{"compound": "(110) tetragonal In₅IrRh₄ surface", "space_group": "P4/mmm, No. 123", "system": "8.8 Å film", "method": "PBEsol", "vacuum work function [eV]": 4.7}
{"compound": "(101) tetragonal FeHf₄Si surface", "space_group": "P4/mcc, No. 124", "system": "8.2 Å film", "method": "PBEsol", "vacuum work function [eV]": 3.9}
{"compound": "(100) monoclinic Cu₅Ru surface", "space_group": "C2/m, No. 12", "system": "3.8 Å film", "method": "optB88-vdW", "vacuum work function [eV]": 5.0}
{"compound": "(100) D022 Ni₃Ta surface", "system": "3.6 Å film", "method": "vdW-DF2", "vacuum work function [eV]": 4.9}
{"compound": "(100) monoclinic Ba₃In₂Pd₇ surface", "space_group": "C2/m, No. 12", "system": "9.4 Å film", "method": "r2SCAN+SOC", "vacuum work function [eV]": 3.2}
{"compound": "AuInSc", "system": "(11-20)-oriented film, about 9 Å thick, with Ga for the outermost In", "method": "r2SCAN", "vacuum work function [eV]": 4.3}
{"compound": "(010) orthorhombic Sc₃Se₂Si surface", "space_group": "Immm, No. 71", "system": "10.8 Å film", "method": "MS-PBEl", "vacuum work function [eV]": 3.3}
{"compound": "(010) orthorhombic Ga₂PdY surface", "space_group": "Cmcm, No. 63", "system": "10.0 Å film", "method": "PBEsol", "vacuum work function [eV]": 3.4}